Calculated properties

With PBEsol, we obtain for Pb2SbNbO6 [Amm2] (+2.4% biaxial strain in the (001) plane) a largest Nb–ligand distance in the first coordination shell of 1.952 angstrom and a perpendicular strain ε⊥ along the (001) normal of -4.120 %.
Calculations on SnPbSe2 [P4/nmm] with r2SCAN yield a volume per atom of 28.2 Å3/atom.
With RPBE, we obtain for monoclinic Ru2TiHfO8 [P2/m] a D(E) averaged from about 0.4 eV below to about 0.4 eV above EF of 0.652 states/eV per atom.
With r2SCAN, we obtain for monoclinic ordered TiSi0.5Ge1.5 [Cm] a D(E) averaged from about 0.2 eV below to about 0.2 eV above EF of 0.514 states/eV per atom.
With B3LYP, we obtain for FeTeSe [Pmn21] (+0.75% uniaxial strain along [010]) a computed band gap Eg of 1.74 eV.
With PBEsol, we obtain for monoclinic Ga4PAs2Sb [Pm] an isotropic shear modulus μ (Hill approximation) of 39.51 GPa, a Hill-averaged Young's modulus of 98.95 GPa, a Voigt-Reuss-Hill Poisson ratio ν_VRH of 0.252, an empirically estimated Vickers hardness of 5.966 GPa, a longitudinal wave speed cL in a polycrystal of 4.811 km s⁻¹ and a polycrystalline shear wave velocity of 2.770 km s⁻¹.
Calculations on trigonal InAg [P3m1] (+0.8% biaxial strain in the (0001) plane) with MACE-MPA-0 (machine-learned potential) yield a volume per atom of 21.8 Å3/atom.
Calculations on rhombohedral Li2GeTeO6 [R3] (-1% biaxial strain in the (0001) plane) with LAK yield a volume per atom of 9.4 Å3/atom.